Calculated properties

compound & space group & case & theory & remark & result \\
\hline
IrRu$_3$Hf$_4$ & I4/mmm & - & PBEsol & without LO-TO splitting & highest zone-center phonon 200 cm-1 \\
KNa2VO4 & I-42m & (100) surface, 14.3 Å film & r2SCAN & - & ionization potential 6.45 eV \\
HfBaSe$_3$ & Cmcm & - & r2SCAN & - & formation energy -1.84 eV/atom \\
PtZrHfTe$_6$ & P3m1 & neutral V$_{Te}$ (site 2 of 6), 36-atom cell & r2SCAN & doubtful: the average over energy may be far from the value at the Fermi level itself, and can even change the other way & density of states within about 0.4 eV of the Fermi level 0.314 states/eV per atom \\
InTi$_4$MgN$_2$ & P-6m2 & - & PBEsol & - & density of states within about 0.4 eV of the Fermi level 0.570 states/eV per atom \\
Zn$_3$HgSTe$_3$ & Amm2 & neutral V$_{Te}$ (next to 4 Zn), 32-atom cell, from the pure elements & HSE06 & - & formation energy 3.23 eV \\
BaSr2Pd & Cmcm & Ca substituting for Sr, 1 in 12 & HSE06 & - & substitution energy -0.03 eV \\
SnGaCu$_2$La & P4/nmm & neutral Ga$_{Sn}$, 30-atom cell & r2SCAN+SOC & - & density of states within about 0.4 eV of the Fermi level 0.439 states/eV per atom \\
AgCuRu$_6$Ti$_8$ & Fmm2 & - & PBEsol & - & volume 14.4 Å³/atom \\
Au$_3$TlO$_6$ & C2/m & two-dimensional crystal, 2 layers & HISS & - & electron affinity 4.42 eV \\
HfGeO$_4$ (hafnium germanate) & P2$_1$2$_1$2 & neutral O$_{i}$, 24-atom cell, from the pure elements & LDA & doubtful: it includes the strain energy of another functional's geometry & formation energy 1.41 eV \\
Sc$_3$AsTe & P2$_1$/m & (100) slab, 12.8 Å film & r2SCAN & - & surface energy 0.97 J/m2 \\